Formula; System; Method; Remark; Result
cleavage of the Sc–O bond by aqueous F⁻ in the ScCl2(H2O)-OSc(OH)2(H2O) cluster model of Sc2O3; 3 further explicit waters, etchant at 1 mol/L, a path on which the metal first binds the new group; LC-ωPBE-D3(BJ)/SMD//B3LYP-D4; "this method missed its lab check; includes the metal's uptake of water; the metal may hold too few waters; forms with a further bridge, which can be much lower, were left out"; "relative Gibbs energy of the pre-reactive complex (25 °C, separated reactants as zero) -74.7 kJ/mol; Gibbs free energy change at 25 °C from the separated reactants to transition state 1 (Sc-F bond-forming step) -36.3 kJ/mol; relative Gibbs energy ΔG of the intermediate (bond uncleaved, incoming non-water group bound to the metal, 25 °C, separated reactants as zero) -108.8 kJ/mol; free-energy change from the separated reactants to the second transition state (Sc–O bond scission accompanied by hydrogen transfer) at 25 °C -60.3 kJ/mol; product-complex free energy at 25 °C, referenced to the free reactants -80.8 kJ/mol"
aqueous cleavage of the Si-B bond of SiH2(OH)-BH3⁻ (a cluster model of boron-doped silicon) by water (helped by H3PO4); 3 further explicit waters, etchant at 1 mol/L, direct path with no adduct; PBE0-D3(BJ)/SMD//B3LYP-D4; this method missed its lab check; "relative Gibbs energy of the pre-reactive complex (25 °C, separated reactants as zero) 7.5 kJ/mol; free energy ΔG at 25 °C of the first activated complex, for transfer of H, taking the separated reactants as zero 64.7 kJ/mol; Gibbs energy change on forming the intermediate (bond not yet broken) from the isolated reactants at 25 °C 13.5 kJ/mol; relative free energy of the second TS (reference: separated reactants), Si–O bond forming as the Si–B bond breaks, 25 °C 32.7 kJ/mol; product-complex free energy at 25 °C, referenced to the free reactants -57.4 kJ/mol"
oxidation by aqueous ClO⁻ of the Si-Si bond at a (100)-like SiH2-Si edge site of the H-terminated Si10 cage model of silicon; 3 further explicit waters, etchant at 1 mol/L, multistep oxidation; r2SCAN-D4/SMD//B3LYP-D4; this method missed its lab check; "relative Gibbs energy of the pre-reactive complex (25 °C, separated reactants as zero) 38.0 kJ/mol; Gibbs free energy change at 25 °C from the separated reactants to transition state 1 (Si-O bond-forming step) 43.0 kJ/mol; free energy ΔG of the reaction intermediate referenced to infinitely separated reactants (adduct, 25 °C) 31.6 kJ/mol; Gibbs energy of the second transition state relative to the separated reactants (Si-O forms, Si-Si breaks and O-Cl breaks, 25 °C) 26.9 kJ/mol; product-complex free energy at 25 °C, referenced to the free reactants -401.6 kJ/mol"
aqueous cleavage of the Si-N bond of SiCl(OH)2-NHSiH3 (a cluster model of nitride with leftover Cl) by F⁻ with NH4⁺; 3 further explicit waters, etchant at 1 mol/L, its parts already together, associative path; r2SCAN-D4/SMD//B3LYP-D4; this method missed its lab check; "relative Gibbs energy of the pre-reactive complex (25 °C, separated reactants as zero) -0.1 kJ/mol; Gibbs free energy change at 25 °C from the separated reactants to transition state 1 (Si-F bond-forming step) 27.9 kJ/mol; ΔG(INT1, adduct) at 25 °C relative to separated reactants -10.1 kJ/mol; G(TS2) − G(separated reactants) for H transfer at 25 °C 38.0 kJ/mol; free energy of intermediate 2 (an adduct) with respect to the isolated reactants at 25 °C 7.9 kJ/mol; free energy of the third activated complex (H transfer) relative to the sum of the individual reactant free energies at 25 °C 8.6 kJ/mol"
the aqueous cleavage of the Ge-H bond of GeH3-H by acid hydrolysis with H3O⁺; 3 further explicit waters, etchant at 1 mol/L, direct path with no adduct; ωB97M-V/SMD//B3LYP-D4; this method missed its lab check; "relative Gibbs energy of the pre-reactive complex (25 °C, separated reactants as zero) 31.9 kJ/mol; G(TS) − ΣG(isolated reactants) at 25 °C for Ge–O formation and Ge–H scission with transfer of 2 H 144.4 kJ/mol; product-complex free energy at 25 °C, referenced to the free reactants 24.4 kJ/mol"
HF-assisted H2O2 oxidation of the Si-Si bond of the Si model cluster Si(SiH3)3-SiH3 in aqueous solution; 3 further explicit waters, etchant at 1 mol/L, its parts already together, multistep oxidation; LC-ωPBE-D3(BJ)/SMD//B3LYP-D4; this method missed its lab check; "relative Gibbs energy of the pre-reactive complex (25 °C, separated reactants as zero) 26.0 kJ/mol; first transition-state Gibbs energy referenced to infinitely separated reactants (silicon–fluorine bond formation and 2 hydrogen transfers, 25 °C) 78.2 kJ/mol; Gibbs energy at 25 °C of intermediate 1 (bond not yet cleaved) with respect to the infinitely separated reactants 79.8 kJ/mol; ΔG(separated reactants → TS2) for Si–Si bond cleavage at 25 °C 100.7 kJ/mol; Gibbs free energy of the second intermediate (bond cleaved, nothing in its place) relative to the separated reactants at 25 °C 89.7 kJ/mol; Gibbs energy of the third transition state relative to the separated reactants (Si-O forms, O-O breaks and H transfer, 25 °C) 149.3 kJ/mol"
acid hydrolysis of the Si–O bond in the SiO2 cluster model SiF3-OSiH3 by aqueous H3O⁺; 1 further explicit water, etchant at 1 mol/L, associative path; ωB97M-V/SMD//B3LYP-D4; "this method missed its lab check; with so few waters the separated reactants lie too high, so the etchant seems too reactive"; "relative Gibbs energy of the pre-reactive complex (25 °C, separated reactants as zero) 32.8 kJ/mol; Gibbs free energy change at 25 °C from the separated reactants to transition state 1 (Si-O bond-forming step) 80.0 kJ/mol; ΔG(INT1, adduct) at 25 °C relative to separated reactants 73.0 kJ/mol; G(TS2, 2 H transfers) − G(separated reactants) at 25 °C 105.8 kJ/mol; product-complex free energy at 25 °C, referenced to the free reactants 59.9 kJ/mol"
the aqueous cleavage of the In-O bond of In(OH)2(H2O)-OIn(OH)2(H2O) (a cluster model of In2O3) by water; 3 further explicit waters, in pure water, hydrolysis; ωB97M-V/C-PCM//B3LYP-D4; "this method missed its lab check; includes the metal's uptake of water; the metal may hold too few waters; forms with a further bridge, which can be much lower, were left out"; "relative Gibbs energy of the pre-reactive complex (25 °C, separated reactants as zero) -73.4 kJ/mol; ΔG(separated reactants → TS) at 25 °C for In–O rupture -41.1 kJ/mol; product-complex free energy at 25 °C, referenced to the free reactants -40.6 kJ/mol"
Hf–O rupture in Hf(OH)3–OTi(OH)3 by HF2⁻ in aqueous medium (cluster model, doped or mixed HfO2); 3 further explicit waters, etchant at 1 mol/L, a path on which the metal first binds the new group; r2SCAN-D4/SMD//B3LYP-D4; "this method missed its lab check; includes the metal's uptake of water; the metal may hold too few waters; forms with a further bridge, which can be much lower, were left out"; "relative Gibbs energy of the pre-reactive complex (25 °C, separated reactants as zero) -68.0 kJ/mol; Gibbs free energy of TS2 (Hf–F bond formation) relative to the separated reactants at 25 °C -66.0 kJ/mol; G_rel of the 3rd TS (2 H transfers, T = 25 °C, separated reactants as reference) -87.8 kJ/mol"
aqueous-phase silicon–oxygen bond scission by H2PO4⁻ in silicon oxynitride modeled as the Si(NH2)(OH)2-OSiH3 cluster; 3 further explicit waters, etchant at 1 mol/L, associative path; r2SCAN-D4/SMD//B3LYP-D4; this method missed its lab check; "relative Gibbs energy of the pre-reactive complex (25 °C, separated reactants as zero) 1.2 kJ/mol; relative Gibbs energy of TS1 (Si-O bond forming and H transfer, 25 °C, separated reactants taken as zero) 14.6 kJ/mol; free energy ΔG of the reaction intermediate referenced to infinitely separated reactants (adduct, 25 °C) -41.2 kJ/mol; free-energy change from the separated reactants to the second transition state (Si–O bond scission accompanied by hydrogen transfer) at 25 °C 28.8 kJ/mol; product-complex free energy at 25 °C, referenced to the free reactants 14.5 kJ/mol"
H2O2/HF oxidation of the Ge-Ge bond in GeH2(OH)-GeH3, a cluster model of germanium, in water; 3 further explicit waters, etchant at 1 mol/L, its parts already together, multistep oxidation; ωB97M-V/C-PCM//B3LYP-D4; this method missed its lab check; "relative Gibbs energy of the pre-reactive complex (25 °C, separated reactants as zero) 18.0 kJ/mol; free energy ΔG of the reaction intermediate referenced to infinitely separated reactants (adduct, 25 °C) 20.2 kJ/mol; product-complex free energy at 25 °C, referenced to the free reactants -357.9 kJ/mol"
aqueous cleavage of the Sn-O bond of Sn(CH3)(OH)2-OSn(OH)2CH3 (a cluster model of a tin-oxo resist) by water; 3 further explicit waters, in pure water, hydrolysis; ωB97M-V/SMD//B3LYP-D4; "this method missed its lab check; includes the metal's uptake of water; the metal may hold too few waters; forms with a further bridge, which can be much lower, were left out"; "relative Gibbs energy of the pre-reactive complex (25 °C, separated reactants as zero) -15.8 kJ/mol; ΔG(separated reactants → TS) at 25 °C for Sn–O rupture 3.9 kJ/mol; product-complex free energy at 25 °C, referenced to the free reactants -6.3 kJ/mol"
aqueous-phase Si–O bond breaking by HF in the Si(OH)3-OC2H5 cluster modelling deposited SiO2; 3 further explicit waters, etchant at 1 mol/L, associative path; r2SCAN-D4/SMD//B3LYP-D4; this method missed its lab check; "relative Gibbs energy of the pre-reactive complex (25 °C, separated reactants as zero) 8.4 kJ/mol; Gibbs free energy change at 25 °C from the separated reactants to transition state 1 (Si-F bond-forming step) 58.4 kJ/mol; ΔG(INT1, adduct) at 25 °C relative to separated reactants 40.5 kJ/mol; free energy of intermediate 2 (an adduct) with respect to the isolated reactants at 25 °C 16.0 kJ/mol; free energy at 25 °C of the third activated complex (cleavage of the Si-O bond) with the separated reactants taken as zero 21.0 kJ/mol; product-complex free energy at 25 °C, referenced to the free reactants -10.0 kJ/mol"
the aqueous cleavage of the Si-O bond of Si(OH)2F-OSiH3 (a cluster model of SiO2) by H3PO4; 1 further explicit water, etchant at 1 mol/L, associative path; PBE0-D3(BJ)/SMD//B3LYP-D4; this method missed its lab check; "relative Gibbs energy of the pre-reactive complex (25 °C, separated reactants as zero) 6.4 kJ/mol; Gibbs free energy change at 25 °C from the separated reactants to transition state 1 (Si-O bond-forming step) 30.0 kJ/mol; ΔG(INT1, adduct) at 25 °C relative to separated reactants 20.7 kJ/mol; G(TS2) − G(separated reactants) for H transfer at 25 °C 55.4 kJ/mol; free energy of intermediate 2 (an adduct) with respect to the isolated reactants at 25 °C 51.3 kJ/mol; product-complex free energy at 25 °C, referenced to the free reactants 21.2 kJ/mol"
acid hydrolysis of the Si–O bond in the SiO2 cluster model SiF3-OSi(OH)3 by aqueous H3O⁺; no further explicit waters, etchant at 1 mol/L, associative path; PBE0-D3(BJ)/SMD//B3LYP-D4; "this method missed its lab check; with so few waters the separated reactants lie too high, so the etchant seems too reactive"; "relative Gibbs energy of the pre-reactive complex (25 °C, separated reactants as zero) -0.4 kJ/mol; relative Gibbs energy of TS1 (Si-O bond forming and H transfer, 25 °C, separated reactants taken as zero) 110.6 kJ/mol; free energy ΔG of the reaction intermediate referenced to infinitely separated reactants (adduct, 25 °C) 71.2 kJ/mol; free-energy change from the separated reactants to the second transition state (Si–O bond scission accompanied by hydrogen transfer) at 25 °C 72.7 kJ/mol; product-complex free energy at 25 °C, referenced to the free reactants 49.3 kJ/mol"
aqueous cleavage of the Ge-Ge bond of Ge(OGeH3)2(GeH3)-GeH3 (a cluster model of germanium under its native oxide) by water; 3 further explicit waters, in pure water, associative path; r2SCAN-D4/SMD//B3LYP-D4; this method missed its lab check; "relative Gibbs energy of the pre-reactive complex (25 °C, separated reactants as zero) 11.8 kJ/mol; ΔG(INT1, adduct) at 25 °C relative to separated reactants 86.0 kJ/mol; ΔG(separated reactants → TS2) for Ge–Ge bond cleavage at 25 °C 126.0 kJ/mol; ΔG(separated reactants → Int2) at 25 °C, with the bond cleaved and a new substituent on the central atom 113.5 kJ/mol; product-complex free energy at 25 °C, referenced to the free reactants 0.4 kJ/mol"
cleavage of the Si–Ge bond by aqueous OH⁻ in the SiH(GeH3)(SiH3)-GeH3 cluster model of SiGe; 3 further explicit waters, etchant at 1 mol/L, associative path; LC-ωPBE-D3(BJ)/SMD//B3LYP-D4; this method missed its lab check; "relative Gibbs energy of the pre-reactive complex (25 °C, separated reactants as zero) 29.1 kJ/mol; Gibbs free energy change at 25 °C from the separated reactants to transition state 1 (Si-O bond-forming step) 60.5 kJ/mol; ΔG(INT1, adduct) at 25 °C relative to separated reactants 43.4 kJ/mol; ΔG(separated reactants → Int2) at 25 °C, with the bond cleaved and a new substituent on the central atom 46.3 kJ/mol; free energy of the third activated complex (H transfer) relative to the sum of the individual reactant free energies at 25 °C 49.4 kJ/mol; product-complex free energy at 25 °C, referenced to the free reactants -32.0 kJ/mol"
reaction of HF with Si(OH)3–Ge(GeH3)3 (model compound for SiGe) that cleaves the Si–Ge linkage in aqueous solution; 3 further explicit waters, etchant at 1 mol/L, associative path; LC-ωPBE-D3(BJ)/SMD//B3LYP-D4; this method missed its lab check; "relative Gibbs energy of the pre-reactive complex (25 °C, separated reactants as zero) 12.9 kJ/mol; first transition-state Gibbs energy referenced to infinitely separated reactants (silicon–fluorine bond formation and 2 hydrogen transfers, 25 °C) 51.1 kJ/mol; ΔG(INT1, adduct) at 25 °C relative to separated reactants 47.4 kJ/mol; G_rel(TS2) at 25 °C (Si–Ge bond rupture, isolated reactants = 0) 64.7 kJ/mol; ΔG(separated reactants → Int2) at 25 °C, with the bond cleaved and a new substituent on the central atom 48.6 kJ/mol; free energy of the third activated complex (H transfer) relative to the sum of the individual reactant free energies at 25 °C 42.8 kJ/mol"
the aqueous cleavage of the Si-O bond of Si(C2H5)(CH3)2-OSiH3 (a cluster model of a silylated oxide or low-k film) by HF; 3 further explicit waters, etchant at 1 mol/L, direct path with no adduct; ωB97M-V/SMD//B3LYP-D4; this method missed its lab check; "relative Gibbs energy of the pre-reactive complex (25 °C, separated reactants as zero) 26.6 kJ/mol; ΔG‡ relative to separated reactants (Si–F forming, Si–O breaking, 4 H transfers, 25 °C) 105.2 kJ/mol; product-complex free energy at 25 °C, referenced to the free reactants 18.0 kJ/mol"
the aqueous cleavage of the Cd-Se bond of Cd(OH)(H2O)2-SeH (a cluster model of CdSe) by water; 3 further explicit waters, in pure water, hydrolysis; r2SCAN-D4/SMD//B3LYP-D4; "this method missed its lab check; includes the metal's uptake of water; the metal may hold too few waters"; "relative Gibbs energy of the pre-reactive complex (25 °C, separated reactants as zero) -16.5 kJ/mol; ΔG(separated reactants → TS) at 25 °C for Cd–Se rupture 40.0 kJ/mol; product-complex free energy at 25 °C, referenced to the free reactants 33.8 kJ/mol"
wet chemical oxidation of the Si-Si bond of SiH2(SiH3)-SiH3 (Si cluster model) with aqueous H2O2; no further explicit waters, etchant at 1 mol/L, one-step oxidation; ωB97M-V/SMD//B3LYP-D4; this method missed its lab check; "relative Gibbs energy of the pre-reactive complex (25 °C, separated reactants as zero) 25.9 kJ/mol; Gibbs energy barrier ΔG‡ from separated reactants, Si-Si and O-O rupture with 2 Si-O bonds formed, 25 °C 158.2 kJ/mol; product-complex free energy at 25 °C, referenced to the free reactants -476.3 kJ/mol"
reaction of H3PO4 with Si(OH)3–OSi(OH)3 (model compound for SiO2) that cleaves the Si–O linkage in aqueous solution; 1 further explicit water, etchant at 1 mol/L, associative path; r2SCAN-D4/SMD//B3LYP-D4; this method missed its lab check; "relative Gibbs energy of the pre-reactive complex (25 °C, separated reactants as zero) -13.0 kJ/mol; relative Gibbs energy of TS1 (Si-O bond forming and H transfer, 25 °C, separated reactants taken as zero) 54.0 kJ/mol; ΔG(INT1, adduct) at 25 °C relative to separated reactants 27.3 kJ/mol; G(TS2, 2 H transfers) − G(separated reactants) at 25 °C 62.5 kJ/mol; free energy of intermediate 2 (an adduct) with respect to the isolated reactants at 25 °C 52.4 kJ/mol; free energy at 25 °C of the third activated complex (cleavage of the Si-O bond) with the separated reactants taken as zero 60.7 kJ/mol"
In–O bond cleavage in the indium silicate cluster model [In(OH)3–OSi(OH)3]⁻ by aqueous HCl; 3 further explicit waters, etchant at 1 mol/L, its parts already together, a path on which the metal first binds the new group; r2SCAN-D4/SMD//B3LYP-D4; "this method missed its lab check; includes the metal's uptake of water; the metal may hold too few waters; forms with a further bridge, which can be much lower, were left out"; "relative Gibbs energy of the pre-reactive complex (25 °C, separated reactants as zero) -64.1 kJ/mol; G(TS2, 2 H transfers) − G(separated reactants) at 25 °C -65.0 kJ/mol"
aqueous-phase reaction of HF plus H3O⁺ with the hafnium silicate model cluster HfF3–OSi(OH)3 that breaks the Hf–O bond; 3 further explicit waters, etchant at 1 mol/L, its parts already together, a path on which the metal first binds the new group; ωB97M-V/SMD//B3LYP-D4; "this method missed its lab check; includes the metal's uptake of water; the metal may hold too few waters; forms with a further bridge, which can be much lower, were left out"; "relative Gibbs energy of the pre-reactive complex (25 °C, separated reactants as zero) -66.5 kJ/mol; relative Gibbs energy of TS1 (Hf-F bond forming and H transfer, 25 °C, separated reactants taken as zero) -40.3 kJ/mol; relative Gibbs energy ΔG of the intermediate (bond uncleaved, incoming non-water group bound to the metal, 25 °C, separated reactants as zero) -78.4 kJ/mol; G_rel(TS2) at 25 °C (Hf–O bond rupture, isolated reactants = 0) -67.6 kJ/mol; product-complex free energy at 25 °C, referenced to the free reactants -86.9 kJ/mol"